Computed values

We ran PBE0-D3(BJ)//ωB97X-D3(BJ) on PF₃⁻ formation from RuH(PF₃)₂ by gas-phase DEA with loss of neutral RuH(PF₃) (remark: not checked against measurements) and found that its thermochemical reaction threshold ΔE(0 K) is 1.92 eV.
We ran RPBE on Ir in #225 ([110] compression with full transverse and shear relaxation) (remark: not checked against measurements; in r2SCAN an instability sets in before the peak) and found that its ideal compressive strength (first maximum of the true stress) is 176.0 GPa and its compressive engineering strain at peak stress is 17.5 %.
We ran scalar-relativistic PBE0 on a single gas-phase pair of neutral Nb and Pd atoms (lowest-energy electronic solution found, head-on encounter, energy as E_CM) (remark: not checked against measurements) and found that its distance of closest approach r_0 at E = 1 eV is 1.814 Å, its distance of closest approach r_0 at E = 3 eV is 1.726 Å, its distance of closest approach r_0 at E = 10 eV is 1.565 Å, its distance of closest approach r_0 at E = 30 eV is 1.372 Å, its distance of closest approach r_0 at E = 100 eV is 1.132 Å and its distance of closest approach r_0 at E = 300 eV is 0.911 Å.
We ran rev-vdW-DF2//r2SCAN+rVV10 on a rearranged configuration of clean monoclinic HfO₂(001) after HBr adsorption at 8.5 molecules/nm² (in-plane supercell area: 1.05 nm2) (remark: a rebuilt layer, which a real surface needn't reach) and found that its shift of the vacuum level from the unmodified surface, relative to the potential deep in the slab is 0.59 eV.
We ran r2SCAN+rVV10 on a gain peak (mostly the Si-O stretch of O bonded to two Si) in the infrared difference spectrum (after less before, reacting groups only, field normal to the surface, 20 cm-1 line width) of the step O-H* + SiH3(NiPr2) → O-SiH3* + HNiPr2 on SiO₂ (amorphous, surface OH: 4.1 nm⁻²) (slab model with a cell area of 1.5 nm²) (remark: not checked against measurements; one small patch, and a learned potential made the glass; the product may have lower forms) and found that its IR band strength gained per cell, quoted for a single line with the same peak height is 120 km/mol.
We ran DFT-r2SCAN on C on As's site next to interstitial H in zinc-blende GaAs in F-43m (charge 0, C3v symmetry, local vibrational mode: the highest of 4, mainly a stretch of C-H) and found that its H→D isotope shift of the defect's harmonic vibrational frequency is -746.8 cm^-1, its ν(H)/ν(D) (harmonic, H → D at the defect) is 1.364 and its Δω_harm (¹²C→¹³C at defect C) is -7.8 cm^-1.
We ran DFT-r2SCAN on a single N-for-O substitution in a low-density model of amorphous InGaZnO₄ at 5.24 g/cm³ (q = 0, d(N–Ga) = 1.89, 1.91 Å, d(N–Zn) = 1.96 Å) (remark: a learned potential made the glass) and found that its q_Bader of that N is -1.19 e.
When an In atom (bonded to 5 O; 3.01 Å from the defect) at interstitial H (charge +1; as a hydroxyl; nearest metals Zn at 2.5 Å, Zn at 2.5 Å, In at 2.5 Å, Ga at 2.8 Å and Ga at 2.8 Å) in amorphous 4:2:3 indium-gallium-zinc oxide is calculated with DFT-r2SCAN (remark: such values missed their lab check, which had only other elements; a learned potential made the glass), the quadrupole coupling constant C_Q of ¹¹⁵In is 354 MHz and the asymmetry parameter η of the electric field gradient tensor is 0.89.
When a pseudomorphic Ru overlayer on Nb(100) is calculated with r2SCAN+rVV10 (remark: this method missed its lab check on wetting), the energy per atom to add ML 1, referenced to strain-free bulk metal (negative if wetting) is -0.55 eV, the energy change per atom on transferring metal from its unstrained bulk to monolayer 2 is 0.95 eV, the energy change per atom on transferring metal from its unstrained bulk to monolayer 3 is 0.48 eV, the surface energy change Δγ at 1 ML, with the film metal referenced to its bulk is -0.81 J/m2, the E_b per atom at 1 ML vs. free atoms (positive = bound) is 7.22 eV and the energy per atom to bury the first monolayer beneath the top substrate layer is 0.28 eV.
We ran RPBE on diffusion of the O_N-Va_N complex in rock-salt TiN (path: the lowest for long-range travel) (remark: not checked against measurements) and found that its migration barrier is 2.91 eV.
We ran r2SCAN-D4//ωB97X-D3(BJ) on gaseous CoCp2 and found that its energy of the quartet relative to the doublet is 52.0 kJ/mol.
When the vanadium-on-hafnium defect in a suspended monolayer of 1T-HfSe₂ is calculated with rev-vdW-DF2, the favored charge state with the Fermi energy at the gap centre is -1 e.